DFT results

K2MgZnAs2 (Ibam) was studied in r²SCAN+rVV10, where its ρ_calc equals 3.52 g/cm³, its formation energy ΔEcp relative to the most competing phases equals 17 meV atom⁻¹ and its cohesive energy Ec equals 2.62 eV per atom.

Within DFT-r2SCAN, Pt4SrP6 (No. 148) is found to have a ρ_calc of 9.13 g/cm³, a formation energy ΔEcp relative to the most competing phases of 20 meV atom⁻¹ and a cohesive energy Ec of 4.99 eV per atom.

Within DFT-PBEsol, MnCo (P4/mmm) is found to have a ρ_calc of 9.05 g/cm³, a formation energy ΔEcp relative to the most competing phases of -42 meV atom⁻¹ and a Fermi-level density of states of 0.59 per eV per atom.

Cu3O4 (No. 12) was studied in r²SCAN+U+rVV10, where its ρ_calc equals 5.17 g/cm³, its formation energy ΔEcp relative to the most competing phases equals 193 meV atom⁻¹ and its Fermi-level density of states equals 0.06 per eV per atom.

Within DFT-r2SCAN, Fe7Co4Ga (P4/mmm) is found to have a ρ_calc of 8.26 g/cm³, a formation energy ΔEcp relative to the most competing phases of 48 meV atom⁻¹, a cohesive energy Ec of 4.68 eV per atom and a Fermi-level density of states of 0.64 per eV per atom.

In the lab, HfO2 (phase not stated) shows a density of 10.108 g/cm³ (X-ray diffraction) and a cohesive energy of 7.98 eV per atom (atomization enthalpy at 298 K, from measured heats, thermochemical cycle). Within DFT-r2SCAN, anatase HfO2 (I41/amd) is found to have a ρ_calc of 8.32 g/cm³, a formation energy ΔEcp relative to the most competing phases of 33 meV atom⁻¹ and a cohesive energy Ec of 7.78 eV per atom.

In the lab, PbAs2O6 (P-31m) shows a density of 6.42 g/cm³ (288 K, specific gravity 15/15 C, crystalline salt). Within DFT-r2SCAN, PbAs2O6 (P-31m) is found to have a ρ_calc of 6.57 g/cm³, a formation energy ΔEcp relative to the most competing phases of -67 meV atom⁻¹ and a cohesive energy Ec of 4.24 eV per atom.

InBe31PTe31 (No. 1) was studied in DFT-r2SCAN, where its ρ_calc equals 4.99 g/cm³, its formation energy ΔEcp relative to the most competing phases equals 4 meV atom⁻¹ and its cohesive energy Ec equals 3.49 eV per atom.